First-principles data

DD-r2SCAN run on diamond cubic elemental silicon, C–Sn defect pair (C(i)–Sn(Si)), overall spin moment 1 μB when the defect charge is +1, 0 μB when it is 0 finished: transition level above valence band (+1/0) = 0.33 eV, transition level below conduction band (+1/0) = 0.82 eV
r2SCAN+rVV10 on r2SCAN geometries run on Au_i in amorphous La2O3, energetically preferred site of each cell, arithmetic mean over cells (remark: not checked against measurements; a learned potential made the glass) finished: transition level above valence band (+1/-1) = 1.96 eV
hybrid DFT (HSE06) run on monoclinic zirconium oxide, Ge–Cl defect pair (GeZr–ClO), lowest-energy configuration for each charge state (remark: not checked against measurements) finished: transition level above valence band (+1/-1) = 3.91 eV, pressure coefficient of the transition level's height above the valence band (+1/-1) = 13 meV/GPa, pressure coefficient of the transition level's depth below the conduction band (+1/-1) = -17 meV/GPa
r2SCAN+rVV10 with HSE06 band edges run on ordered Mg0.75Cd0.25Te (space group P-43m), Cd-site Pd (PdCd), atomically ordered alloy (remark: spin-orbit coupling matters here, and is left out; less sure for a partly filled d or f shell; the host's gap may be too narrow) finished: transition level above valence band (+1/0) = 0.55 eV, transition level below conduction band (+1/0) = 2.20 eV, transition level above valence band (0/-1) = 1.43 eV, transition level below conduction band (0/-1) = 1.33 eV, transition level above valence band (-1/-2) = 2.41 eV, transition level below conduction band (-1/-2) = 0.34 eV